{"compound": "K2SrSiO4", "space_group": "I-42m, #121", "method": "MACE-MPA-0 (machine-learned potential)", "formation enthalpy [eV atom⁻¹]": -2.43}
{"compound": "InAsSSe3", "space_group": "P1, #1", "method": "TM", "formation enthalpy [eV atom⁻¹]": -0.22}
{"compound": "HgCd3Se2Te2", "space_group": "Cmm2, #35", "method": "DFT-PBEsol", "formation enthalpy [eV atom⁻¹]": -0.38}
{"compound": "Li2CdGeSe2Te2", "space_group": "C2, #5", "method": "vdW-DF3-opt2", "remark": "doubtful: it includes the strain energy of another functional's geometry", "formation enthalpy [eV atom⁻¹]": -0.60}
{"compound": "In2Al2NAs3", "space_group": "P-4m2, #115", "method": "DFT-HSE06", "formation enthalpy [eV atom⁻¹]": -0.27}
{"compound": "Hf4AgGaN2", "space_group": "P-6m2, #187", "method": "DFT-r2SCAN", "formation enthalpy [eV atom⁻¹]": -1.07}
{"compound": "ZrTiPt", "space_group": "P4/nmm, #129", "method": "BLYP", "formation enthalpy [eV atom⁻¹]": -0.74}
{"compound": "HgCu2S2Te", "space_group": "P3m1", "method": "PET-MAD-S 1.6 (machine-learned potential)", "formation enthalpy [eV atom⁻¹]": -0.15}
{"compound": "TaMoNiPt", "space_group": "Pmmm, #47", "method": "DFT-HSE06", "formation enthalpy [eV atom⁻¹]": -0.32}
{"compound": "HfZr2GeO8", "space_group": "C2/m", "method": "OFR2", "formation enthalpy [eV atom⁻¹]": -3.04}
{"compound": "MnAu2Ga", "space_group": "Fm-3m, #225", "method": "DFT (LDA)", "formation enthalpy [eV atom⁻¹]": 0.03}
{"compound": "Zr3AgZn2", "space_group": "P4mm, #99", "method": "DFT-PBEsol", "formation enthalpy [eV atom⁻¹]": -0.18}